Calculated properties

| compound | symmetry | case | functional | formation energy [eV/atom] |
|---|---|---|---|---|
| TbCoSi2 | Cmcm | - | r2SCAN | -0.8 |
| Na5GdMo4O16 (sodium gadolinium molybdenum oxide) | I41/a | - | r2SCAN | -2.4 |
| Ba-Zn-Sn compound BaZn3Sn | I4mm | - | r2SCAN | -0.4 |
| Sr7PbRh8Te8O48 | P1 | - | r2SCAN | -1.6 |
| Zr2CoSi2 | C2/m | - | r2SCAN+rVV10 | -0.9 |
| Bi4O7 (bismuth oxide) | C2221 | without spin polarization | r2SCAN | -1.2 |
| ZnTiTa2O8 (zinc titanium tantalum oxide) | P2 | - | r2SCAN | -2.9 |
| Ba16RhZr7O32 (barium rhodium zirconium oxide) | P4/mmm | - | r2SCAN0 | -3.3 |
| ordered Zr0.75Ti0.25Mo2O8 | C2 | - | r2SCANh | -2.5 |
| post-perovskite CaIrO3 | - | - | r2SCAN | -1.9 |
| D022 TaNi3 | I4/mmm | - | r2SCAN | -0.3 |
| Y-Au-Ga compound Y3Au4Ga7 | C2/m | - | r2SCAN | -0.7 |
| BiTaO4 | Pnna | - | HSE06 | -2.3 |
| ReAlGe (rhenium aluminum germanide) | I4mm | - | r2SCAN+rVV10 | -0.3 |
| ScSe3 (scandium selenide) | Cmcm | - | vdW-DF-cx | -1.1 |
| Ta-Nb-Mo compound Ta2Nb3Mo2 | R-3m | - | r2SCAN | -0.1 |